First-principles data

formula, space group, case, theory, remark, "lowest-formation-energy charge state in the dislocation core, EF at midgap [e]", most stable charge state in the bulk with the Fermi level at mid-gap [e], Fermi level above the bulk VBM at which the defect in the bulk changes between charge states +2 and 0 [eV]
cubic silicon (Si), Fd-3m, "interstitial Ge in the core of the full 60° dislocation, Burgers vector 1/2⟨110⟩, line along ⟨110⟩, glide plane (111), core structure: glide set, with a 5/7 ring and its core atoms paired along the line, one defect per 15.4 Å of line", HSE06 on r2SCAN geometries, not checked against measurements, 0.00, 2, 0.63